Task: estimate the r2SCAN+rVV10 result for ReAl31Sb8As24 (R3m, rhombohedral).
Answer: net moment 0.00 μB per atom

Q: What does r²SCAN give for 1T-Li2MnO2?
A: The net moment is 0.00 μB per atom.

Task: estimate the r2SCAN+rVV10 result for BiSc2O2 (I4/mmm, tetragonal).
Answer: net moment 0.00 μB per atom

Task: estimate the r2SCAN+rVV10 result for Sr8MgMn15Sb16 (Cm, monoclinic).
Answer: net moment 0.12 μB per atom

Q: What does GGA-PBEsol give for HfAu (P4/nmm, tetragonal)?
A: The net moment is 0.00 μB per atom.

Task: estimate the r²SCAN result for SrZnSnSe4 (Fdd2, orthorhombic).
Answer: net moment 0.00 μB per atom

Task: estimate the r²SCAN result for Ca7Ta12SiO38 (R3, rhombohedral).
Answer: net moment 0.00 μB per atom

Q: What does GGA-PBEsol give for Ti2CdC MAX phase?
A: The net moment is 0.00 μB per atom.

Task: estimate the r²SCAN result for Ba3SrNb2O9 (P63/m).
Answer: net moment 0.00 μB per atom

Task: estimate the r²SCAN result for cesium iodate (CsIO3) (R3m, rhombohedral).
Answer: net moment 0.00 μB per atom

Q: What does r2SCAN+U give for PbFeGe3O7(OH)2·H2O (P2_1/m, monoclinic)?
A: The net moment is 0.00 μB per atom.

Task: estimate the HSE result for Mg2In2Te5 (P-3m1, trigonal).
Answer: net moment 0.00 μB per atom

Q: What does HSE give for Ag2ZnGeTe4 (I-4, tetragonal)?
A: The net moment is 0.00 μB per atom.

Q: What does r²SCAN give for ScInSe3 (Fddd)?
A: The net moment is 0.00 μB per atom.

Task: estimate the r²SCAN result for ditungsten carbide (W2C) (P-31m, trigonal).
Answer: net moment 0.00 μB per atom

Task: estimate the r²SCAN result for ReCu3Si8P12 (P1, triclinic).
Answer: net moment 0.00 μB per atom